Calculated properties

* splitting of chemisorbed HCl into chlorine and hydrogen adatoms on Mo(110) pre-covered by chlorine at 8.0 atoms/nm², surface cell area 1.12 nm²: RPBE//rev-vdW-DF2 (remark: the layer rearranges into a higher form than its reference, and a lower one may exist; any barrier to entering the layer is left out; the saddle is mainly another motion than the bond's breaking) E_TS relative to the gas-phase reactant 0.88 eV
* reaction Ru(Me-amd)2(CO)2* → Ru(Me-amd)2(CO)* + CO* on Ru(0001) precovered with 12.6 Si per nm², 1.59 nm² cell, Me-amd: N,N'-dimethylacetamidinate: optB88-vdW//rev-vdW-DF2 (remark: the same calculation in rev-vdW-DF2 missed its lab check on clean surfaces' barriers; the layer has a lower arrangement that the search missed; the surface itself rearranges; the layer rearranges into a lower form than its reference; the search may have missed a lower arrangement of the layer; DFT didn't follow the whole path) E_TS relative to the gas-phase reactant -0.58 eV